Simulation summary

Calculations on an O atom (neighbours Ga at 1.98 Å (which has 5 O), In at 2.03 Å (4 O), In at 2.16 Å (5 O); 2.78 Å from the defect) at an O vacancy (charge +2; the missing O was bonded to 1 In and 2 Ga; nearest metals In at 2.4 Å, Ga at 2.9 Å, In at 3.3 Å, Ga at 3.4 Å and Ga at 3.5 Å) in amorphous indium gallium oxide with an atomic In:Ga ratio of 1:1 (1 eV broadening applied, energy calibrant: measured ZnO peak) with r2SCAN with a full core hole (remark: not checked against measurements; a learned potential made the glass; includes a lasting rearrangement of the glass) yield an O K-edge XAS peak cross-section (1st of 2 peaks) of 0.82 Mb and a maximum cross-section σ_max of O K-edge absorption peak 2 of 2 of 0.58 Mb.
With r2SCAN with HSE06 band edges, we obtain for Bi incorporated on the Al sublattice in monoclinic yttrium aluminum nitride YAl$_3$N$_4$ (Cm, no. 8) (an ordered alloy, on the 2a site with 4 N neighbours at a mean 1.96 Å) (remark: such peaks were too low in GaN) a PL peak position for radiative electron capture by the +1 charge state of 1.59 eV.
Calculations on B on Si's site next to Se on Si's site in diamond cubic Si (Fd-3m) (in its lowest form at each charge) with r²SCAN yield a (1+/0) thermodynamic transition level above the valence band edge of 0.52 eV, a d(ET − EV)/dp, +1/0 level of -5 meV/GPa and a pressure coefficient of the (+1/0) transition level relative to the conduction band, as depth below the CBM of -13 meV/GPa.
Calculations on Mo diffusion by exchange with a vacancy in hexagonal Ti₃SiC₂ (P6₃/mmc) (substitutional on the Si site, paired with V_Si) with r²SCAN (remark: not checked against measurements; activation energies built on it missed their lab check) yield a migration energy in the (001) plane of 1.07 eV and an energy of the highest solute–vacancy exchange transition state above the lowest-energy solute–vacancy pair of 1.07 eV.
With HSE06 on r2SCAN geometries, we obtain for an In atom (bonded to 6 O; 3.78 Å from the defect) at an O vacancy holding one H (charge -1; as H on metal; the missing O was bonded to 2 In, 1 Ga and 1 Zn; nearest metals Ga at 1.6 Å, In at 2.1 Å, In at 2.2 Å, Zn at 2.9 Å and Zn at 3.0 Å) in In-Ga-Zn oxide (amorphous, 3:2:1 metal atomic ratio) (remark: such values missed their lab check, which had only other elements; a learned potential made the glass; it may ionize in a larger cell; metals trap two of the electrons, and in HSE06 such forms are almost never as stable as charge +1; the sign means little, as η is near 1) an indium-115 quadrupolar coupling C_Q of 208 MHz.
Calculations on the etch step (*N)(*O)2Si(NH2) + HF(g) → (*O)2SiF(NH2) + *NH (HF breaking the Si-N back bond, with a neighbouring group of the surface as the proton's relay) on a-Si₂N₂O with coverages of 1.7 nm⁻² for NH₂, 3.4 nm⁻² for OH and 3.4 nm⁻² for NH (attack on the 1.72 Å bond of the Si with pre-reaction bonds to O (1.63, 1.64 Å) and N (1.71, 1.72 Å), in a cell of 1.18 nm²) with r2SCAN+rVV10 (remark: not checked against measurements; its edge-sharing tetrahedra may be unusually reactive; one patch of a glass that a learned potential made; one site of one small amorphous model; the surface is metastable, as it has a lower form) yield an energy of reaction (infinitely separated reactants to product) of -0.56 eV.
With r2SCAN+rVV10, we obtain for the (110) surface of rock salt (Fm-3m) ZnO (μ_H2O − E_H2O(gas) = -1.0 eV at 0 K, lowest-energy termination among those considered) (remark: this method missed its lab check) a specific surface energy of 1.07 J m-2.
With HSE06, we obtain for F on O's site next to F on O's site in monoclinic ZrO2 (P21/c) (charge +1, spin 1/2, on the O site with 3 Zr at a mean 2.09 Å and the O site with 3 Zr at a mean 2.09 Å, about C1 symmetry, nucleus: Zr with 7 O at 2.07 to 2.27 Å, 3.28 Å from the atom with the most spin) (remark: hardly checked against measurements for such a metal; much of the isotropic part may be the PAW potential's error; the isotropic part is numerically unsure by about 3 MHz; the orbital term is left out, and may be large; the isotropic part lacks core polarization) a smallest-magnitude principal value of the ⁹¹Zr hyperfine tensor of 11.8 MHz, an intermediate-magnitude principal value of the ⁹¹Zr hyperfine tensor of 22.8 MHz and a ⁹¹Zr hyperfine interaction tensor eigenvalue of greatest magnitude of 26.8 MHz.
With r²SCAN, we obtain for an H atom (of a hydroxyl; nearest O at 1.000 and 1.73 Å; its O has Ga at 2.05 Å (which has 5 O), In at 2.20 Å (6 O), In at 2.47 Å (5 O)) at interstitial H (charge +1; as a hydroxyl; nearest metals Ga at 2.4 Å, In at 2.6 Å, In at 2.7 Å, In at 2.9 Å and In at 3.1 Å) in amorphous indium gallium oxide with an atomic In:Ga ratio of 3:1 (remark: such values missed their lab check, which had only other elements; a learned potential made the glass) a C_Q(²H) of 0.194 MHz and a ηQ of 0.04.
With PBE0-D3(BJ)//ωB97X-D3(BJ), we obtain for the pre-reaction complex of the gas-phase protolysis TaCl₂F₃ + HCl → TaCl₃F₂ + HF (in the singlet electronic state) (remark: not checked against measurements) a H − H(separated reactants) at 298 K of -18.5 kJ mol⁻¹.
Calculations on the reaction AlCH3(g) → AlCH3* (adsorption of a growth species) on H-covered AlN(000-1) (H on three top atoms in four, 1.00 nm² cell) with rev-vdW-DF2//r2SCAN+rVV10 (remark: not checked against measurements; includes a rearrangement of the surface) yield an adsorption energy (negative if bound) of -1.50 eV.
With HSE06 on r2SCAN+rVV10 geometries, we obtain for Pca2₁ ZrO₂ with 12.5% Al on cation sites, compensated by vacancies on 3.12% of O sites (coherent with the (111) plane of the polar phase at 0% biaxial strain, in its own most stable orientation, one SQS supercell (Zr₂₈Al₄O₆₂)) (remark: not checked against measurements; the polar phase is strongly distorted; the best-oriented polar phase is strongly distorted) a total energy relative to the ferroelectric orthorhombic (Pca2_1) film of 0.0 meV per formula unit.
With rev-vdW-DF2//r2SCAN+rVV10, we obtain for the reaction N-H* + V(NMe2)4 → N-V(NMe2)3* + HNMe2 (first ligand exchange) on β-Si3N4(0001) with 6.0 NH2 and 6.0 NH per nm² (1.50 nm² cell) (remark: not checked against measurements; includes a rearrangement after desorption) a ΔE_des of the gaseous product of -0.80 eV.
Calculations on substitutional Br on the O site (BrO) in β-Ga₂O₃ (1 × 10²⁰ defects per cm³ in charge state +1, on the three-coordinate oxygen site next to two octahedrally coordinated gallium atoms, excluding scattering by free carriers) with HSE06 (partly with r2SCAN force constants) + T-matrix and Boltzmann transport (remark: the same calculation in r2SCAN missed its lab check on dopants that give free carriers; the defect's scattering is probably a little low) yield an average phonon-defect scattering rate at 1.5 THz due to force-constant changes only of 2.6 ns⁻¹, an average phonon-defect scattering rate at 2 THz due to force-constant changes only of 17 ns⁻¹, an average phonon-defect scattering rate at 3 THz due to force-constant changes only of 66 ns⁻¹, an average phonon-defect scattering rate at 4 THz due to force-constant changes only of 88 ns⁻¹ and an average phonon-defect scattering rate at 6 THz due to force-constant changes only of 86 ns⁻¹.
With RPBE, we obtain for Cu diffusion along the coincidence interface of Ru(0001) with Ti(0001) (16:13 coincidence cell, rotation angle 13.9°, Ti strained by 2.2% and 2.2%) (remark: the same calculation in r2SCAN missed its lab check; an idealized interface; metastable, as the host can rebuild around the defect) an energy difference between the Cu interstitial or interstitialcy and the most stable state of Cu there of 0.35 eV.
Calculations on Se on O's site in α-TeO2 (P41212) with DD-RSH-CAM (remark: the host's gap may be too wide) yield a (2+/0) thermodynamic transition level above the valence band edge of 1.80 eV, a (2+/0) thermodynamic transition level below the conduction band edge of 3.17 eV, a (0/2-) thermodynamic transition level above the valence band edge of 3.63 eV and a (0/2-) thermodynamic transition level below the conduction band edge of 1.34 eV.